First-principles data

Q: What does HISS give for tetragonal CuIrMg4 (I422)?
A: The density of states within about 0.2 eV of the Fermi energy is 0.125 states/eV per atom.

Task: estimate the optB88-vdW result for Ni3SnN (Pm-3m) (+3% biaxial strain in the (111) plane).
Answer: average volume per atom 12 Å³ per atom

Task: estimate the r2SCAN meta-GGA result for tetragonal LiZr5 (P4/mmm).
Answer: phonon-induced electrical resistivity parallel to the basal plane at 300 K 59.03 μΩ cm, phonon resistivity ρph parallel to c at T = 300 K 130.3 μΩ cm, electron-phonon coupling constant λ 1.083 and electronic mean free path at T = 300 K 1.954 nm

Q: What does rMS-RPBEl give for tetragonal Pt2IrTi (P4/mmm)?
A: The average volume per atom is 15 Å³ per atom.

Q: What does DFT (PBEsol) give for tetragonal CdLi2SiTe4 (I-42m)?
A: The Hill shear modulus is 10.40 GPa, the Hill Young's modulus EH is 27.94 GPa, the C11 is 43.33 GPa, the C12 is 29.41 GPa and the C13 is 22.59 GPa.

Task: estimate the PET-OMat-S (machine-learned potential) result for orthorhombic Al3Ga2P3As2 (Imm2).
Answer: lowest zone-centre optic mode frequency (negative when imaginary) 79.53 cm-1

Task: estimate the DFT (PBEsol) result for trigonal MoHfC (P31m) (remark: without LO-TO splitting).
Answer: maximum zone-center phonon frequency (no LO-TO splitting) 657 cm-1

Q: What does MS0 give for monoclinic Ag3LiCs2F6 (C2) (remark: doubtful)?
A: The direction-averaged hole mass mh (harmonic mean) is 3.392 m0.